[HSE06-D3(BJ)//r2SCAN+rVV10] amorphous Al2O3 with 7.2×10¹⁴ OH/cm², reaction Mo(MeCp)(CO)2(NO) → Mo(MeCp)(CO)(NO)* + CO (Mo(MeCp)(CO)2(NO) = dicarbonyl(methylcyclopentadienyl)(nitrosyl)molybdenum), lateral cell area: 1.11 nm² (remark: r2SCAN+rVV10 missed its lab check on barriers; one patch of a glass that a learned potential made; the slab has a lower form): reaction barrier from the adsorbed state = 1.31 eV, saddle-point energy relative to the isolated reactants = 0.13 eV
[LAK ΔSCF on r2SCAN geometries] a-InGaZnO4 at a low density of 5.24 g/cm³, Zn atom (neighbours O at 1.95, 2.03 and 2.09 Å; H at 1.53 Å; nearest metal Zn at 2.96 Å; 1.53 Å from the defect) at an O vacancy holding one H (charge -1; as H on metal; the missing O was bonded to 2 In and 1 Zn; nearest metals In at 1.6 Å, In at 1.8 Å, Zn at 2.2 Å, Zn at 2.6 Å and In at 3.4 Å) (remark: not checked against measurements; a learned potential made the glass; metals trap two of the electrons, and in HSE06 such forms are almost never as stable as charge +1; without the cell's charged background, about 0.2 eV higher per unit of positive charge): Zn 2p chemical shift in binding energy, referenced to the average of all Zn sites in the defect-free film = 0.17 eV
[r2SCAN meta-GGA] amorphous GaZnO_x (Ga/Zn = 5/1), Ga atom (bonded to 4 O; 3.61 Å from the defect) at an O vacancy (charge 0; the missing O was bonded to 2 Ga and 2 Zn; nearest metals Ga at 1.5 Å, Ga at 1.7 Å, Zn at 2.5 Å, Zn at 2.6 Å and Ga at 3.3 Å) (remark: not checked against measurements; a learned potential made the glass; with the core hole its sign may differ): initial-state Ga 1s binding energy relative to the average for gallium in the defect-free film = 0.30 eV, initial-state chemical shift of the Ga 1s XPS binding energy from the same atom's defect-free value = -0.01 eV
[harmonic transition-state theory on r2SCAN+rVV10//rev-vdW-DF2] H atom transfer from adsorbed CH2NH2 to the Si-terminated C54-TiSi2(111) surface, leaving CHNH2* (remark: the same calculation in rev-vdW-DF2 missed its lab check on barriers): decadic logarithm of the forward rate coefficient in s⁻¹ at 200 °C = 3.1, decadic logarithm of the forward rate coefficient in s⁻¹ at 300 °C = 4.8, decadic logarithm of the forward rate coefficient in s⁻¹ at 400 °C = 6.0, log10 of the site-normalized backward rate constant in s⁻¹ at unit coverages, 300 °C = 6.6
[RPBE on rescaled r2SCAN geometries] Cu [Fm-3m, #225], free-standing 0.62 nm thick (111) film, 3 atomic layers thick, top surface covered by an ordered oxygen overlayer at 9 atoms nm⁻² (remark: not checked against measurements): [E(slab + n O) − E(slab) − (n/2) E(O2)]/n without ZPE = -0.70 eV
[ωB97X-D3(BJ)] gaseous CoO(OH)2, name: dihydroxooxocobalt: zero point energy (ZPE) = 0.810 eV, lowest harmonic wavenumber ν̃_min = 181 cm^-1, harmonic wavenumber of the highest-frequency mode = 3914 cm^-1
[HSE06 (partly with r2SCAN force constants) + T-matrix and Boltzmann transport] bixbyite In2O3 [Ia-3], N on O's site, neutral, 1 unpaired electron, 1e20 defects/cm³ (remark: the same calculation in r2SCAN missed its lab check; leaves out scattering by the defect's spin or reorientation): phonon thermal conductivity at 300 K with the defect's mass mismatch but unchanged force constants = 12.8 W/mK, κ_lat at 300 K with the defect modeled as a pure force-constant perturbation = 12.1 W/mK
[HISS] wurtzite GaN [P63mc], interstitial W, net spin 0 μB at charge +4 and 1 μB at charge +3, in a metastable form at charge +3 (remark: such values missed their lab check): classical (Franck-Condon) emission energy for radiative electron capture at charge +4 = 1.29 eV, E_abs for electron photoemission to the conduction band from q = +3 (vertical) = 3.33 eV, Eem for hole capture at q = +3 (vertical, if radiative) = 0.73 eV, optical ionization energy (vertical) for hole detrapping from charge +4 = 2.77 eV
[a collision-limit estimate on ωB97M(2)//PBE0-D3(BJ)] gas-phase reaction FeCpCl(CO)2 → FeCl(CO)2 + Cp (remark: not checked against measurements; far from the other functionals; a ground state's spin is unsure): log₁₀ of the upper-bound high-pressure-limit rate coefficient in s⁻¹ at 200 °C = -28.7, log₁₀ of the upper-bound high-pressure-limit rate coefficient in s⁻¹ at 300 °C = -19.8, log₁₀ of the upper-bound high-pressure-limit rate coefficient in s⁻¹ at 400 °C = -13.6
[LAK on r2SCAN geometries] In-Ga-Zn oxide (amorphous, 1:3:6 metal atomic ratio), O atom (bonded to 1 In and 2 Ga; 3.55 Å from the defect) at interstitial H (charge -1; as a hydroxyl; nearest metals Zn at 2.4 Å, Zn at 2.5 Å, Ga at 2.8 Å, Ga at 2.9 Å and Zn at 2.9 Å) (remark: such values missed their lab check; a learned potential made the glass; it may ionize in a larger cell; metals trap two of the electrons, and in HSE06 such forms are almost never as stable as charge +1): C_Q (e²qQ/h) of ¹⁷O = 5.89 MHz
[r2SCAN+rVV10] AbC AcB-stacked antiparallel bilayer SnS2, out-of-plane pressure of 8 GPa, stacking labeled bottom to top, anions in uppercase (remark: not checked against measurements): van der Waals gap (distance between facing atomic planes) = 2.416 Å, potential step (top vacuum minus bottom vacuum) = 78.5 mV, ω_shear (rigid layers) = 41.8 cm^-1, layer-breathing mode (LBM) frequency for rigid layers = 70.0 cm^-1, interlayer electrostatic potential difference (top minus bottom, averaged over each layer's atoms) = 76.8 mV, transferred electron density Δn (bottom layer → top layer) = -2.97 ×10¹² cm⁻²
[rev-vdW-DF2] vertical heterostructure of anti-aligned MoS2 (bottom, AbA) and WS2 (top, BaB) monolayers, bottom-up stacking notation, uppercase anions, strained into a commensurate 1×1 cell, clamped-ion calculation with symmetric dual-gate doping and 300 K carriers (remark: not checked against measurements; rough if the carriers fill a light pocket): Fermi level relative to the valence band maximum at a hole density of 3×10¹³ cm⁻² = -69 meV, Fermi level relative to the valence band maximum at a hole density of 1×10¹³ cm⁻² = -9 meV, Fermi level relative to the valence band maximum at a hole density of 0.3×10¹³ cm⁻² = 31 meV, Fermi level position with respect to the CBM for 0.3×10¹³ electrons/cm² = -46 meV, Fermi level position with respect to the CBM for 1×10¹³ electrons/cm² = -19 meV, Fermi level position with respect to the CBM for 3×10¹³ electrons/cm² = -5 meV
[rev-vdW-DF2//r2SCAN+rVV10] Hf(OEt)4 adsorbed on 4H-SiC(0001), with one OH on each top Si atom, coverage 0.56 per nm², reacted: HfC8H21O4 (with H from the surface, on O) (remark: not checked against measurements; an idealized termination; counts from the monomer, though the vapour can be largely dimers; other products may be lower): energy change on reactive adsorption of the gas-phase molecule (negative if exothermic) = -1.58 eV
[r2SCAN meta-GGA] In-Ga-Zn oxide (amorphous, 2:1:1 metal atomic ratio), O atom (bonded to 2 In and 1 Ga; 3.96 Å from the defect) at an O vacancy holding one H (charge +1; as H on metal; the missing O was bonded to 2 In and 1 Ga; nearest metals In at 2.1 Å, In at 2.4 Å, Zn at 2.6 Å, Ga at 2.7 Å and Zn at 3.1 Å) (remark: not checked against measurements; a learned potential made the glass; without the cell's charged background, about 0.2 eV higher per unit of positive charge; with the core hole its sign may differ): initial-state O 1s binding energy relative to the average for oxygen in the defect-free film = 0.20 eV, initial-state chemical shift of the O 1s XPS binding energy from the same atom's defect-free value = 0.07 eV
[RPBE + transition-state theory with r2SCAN vibrations] V_Al on the Al-terminated D0_22 Al3Hf(112) surface, surface reconstructed within the as-cleaved cell, lowest-energy structure found (remark: the same calculation in r2SCAN missed its lab check on pure metals' adatoms; its lowest form is Hf vacancy plus Hf on Al's site): log10 D of the defect itself, not weighted by its concentration, in cm²/s at 300 °C across [11-1] = -9.8, log10 surface mass diffusivity δD [cm³/s], stoichiometric crystal, across [11-1], 100 °C = -32.5, log10 surface mass diffusivity δD [cm³/s], stoichiometric crystal, across [11-1], 300 °C = -24.6, log10 surface mass diffusivity δD [cm³/s], stoichiometric crystal, across [11-1], 400 °C = -22.4
[r2SCAN+rVV10] polar orthorhombic (Pca21) ZrO2 with Gd on 6.25% of the cation sites, Ga on 6.25% of the cation sites and compensating vacancies on 3.12% of the O sites, stress-free, one quasi-random Zr28Gd2Ga2O62 cell, single domain, axis 1 the long one and 3 along the polarization as counted from fluorite: clamped-ion elastic stiffness constant c33 = 418 GPa
[DFT-LDA] polar Pca2₁ phase of HfO2 with 12.5 cat.% Ti, (001) film, 0% biaxial strain, Hf28Ti4O64 SQS cell, single domain, axis 1 = long axis, axis 3 ∥ P (fluorite reference) (remark: not checked against measurements): elastic constant C11 = 400 GPa, elastic constant C22 = 412 GPa, elastic constant C33 = 396 GPa, elastic constant C23 = 134 GPa, elastic constant C13 = 118 GPa, elastic constant C12 = 157 GPa
[transition-state theory on optB88-vdW//r2SCAN+rVV10] bare W(110) surface, reaction HfCpCl3 → Hf(C5H5)Cl2* + Cl* (HfCpCl3 = trichloro(cyclopentadienyl)hafnium) at a full inhibitor layer of bis(dimethylamino)dimethylsilane (bound by SiMe2(NMe2)2 → SiC4H12N* + C2H6N*; 1.3 per nm²), in-plane cell area 1.48 nm², pressure of the gas 10 Pa (remark: not checked against measurements; the product can fall back, so it assumes a further step that takes 1 s; with estimated vibrations): log10 of the site-normalised net rate (s⁻¹) at 150 °C, parallel reactions not considered = -21.7, log10 of the site-normalised net rate (s⁻¹) at 250 °C, parallel reactions not considered = -20.4, log10 of the site-normalised net rate (s⁻¹) at 350 °C, parallel reactions not considered = -19.5
[r2SCAN-D4//ωB97X-D3(BJ)] gaseous Ru(C6H6), name: (benzene)ruthenium (remark: the singlet is spin-contaminated, so the true gap is probably about twice this): singlet–triplet electronic energy gap (ES − ET) = 0.35 eV
[transition-state theory on optB88-vdW//r2SCAN+rVV10] amorphous SiO2 with 4.1×10¹⁴ OH/cm², reaction OH* + MeSO3H → O3SMe* + H2O (MeSO3H = methanesulfonic acid), in-plane cell area 1.45 nm², pressure of the gas 10 Pa (remark: not checked against measurements; one patch of a glass that a learned potential made; the slab has a lower form): Arrhenius activation energy for desorption of the gaseous product at 250 °C = 0.27 eV, 250 °C desorption rate constant of the gaseous product, as log10(k/s⁻¹) = 12.4
[r2SCAN meta-GGA] Si2CN4 [Aea2, #41], Sb-for-Si substitution (SbSi) (remark: this charge state isn't settled): Bader charge of the Sb atom in charge state -3 = 1.67 e
[B3LYP-D4/C-PCM] sixth transition state in the aqueous cleavage of the Si-N bond of Si(NH2)3-NHSiF3 (a cluster model of silicon nitride) by HF with H3O⁺, 3 further explicit waters, etchant at 1 mol/L, its parts already together, associative path; at this point: Si-N breaks: Si–N distance to the leaving group = 2.499 Å, imaginary frequency (absolute value) = 83 cm^-1
[r2SCAN meta-GGA] cubic InP [F-43m, #216], Ga-for-P substitution (GaP), μ_tot(q = +1) = 3 μB, μ_tot(q = 0) = 2 μB (remark: the same atoms are lower as another defect; the spin is unsure; this method missed its lab check): (+/0) level relative to the valence band maximum = 0.22 eV, (+/0) level's depth below the conduction band minimum = 0.81 eV
[PBEsol (partly with r2SCAN force constants) + T-matrix and Boltzmann transport] β-Ga2O3 [C2/m], S on O's site, threefold (two octahedral Ga neighbors) O site, neutral, 1e20 defects/cm³ (remark: the same calculation in r2SCAN missed its lab check; the longest shear waves are probably too slow): average phonon-defect scattering rate at 1 THz = 0.080 ns⁻¹